Calculated properties

formula, space group, system, method, remark, result
PdNiSb, #216, "lead dopant on an antimony site, 1 out of 8", r2SCAN, -, density of states within about 0.4 eV of the Fermi level 0.651 states/eV per atom
InAl3N4, Amm2, "neutral Al interstitial, 32-atom cell, from the pure elements", PET-OMat-S+D3(BJ) (machine-learned potential), -, formation energy 5.00 eV
CsNaTlBi, R3m, "Se substituting for Bi, 1 in 8", SCAN+rVV10, -, net spin moment of the cell 1.001 μB; largest spin moment on one atom 0.067 μB
TiW6, #148, -, r2SCAN, -, volume 15.9 Å³ per atom
Mg2AgInS4, #121, "bismuth dopant on a magnesium site, 1 out of 10", HSE06, "doubtful: the moment doesn't fit the electron count, so bands are partly filled on this k-mesh", calculated widest gap near the Fermi level 2.507 eV; calculated gap between filled and empty levels 0.000 eV; net spin moment of the cell 0.750 μB; largest spin moment on one atom 0.196 μB
CaMgNiGe2, I-4m2, "neutral Ni vacancy, 25-atom cell, from the pure elements", r2SCAN, -, formation energy 0.80 eV
V2Pd, #129, -, PBEsol, -, volume 13.5 Å³ per atom
TiV3O8, #71, -, r2SCAN, -, volume 9.9 Å³ per atom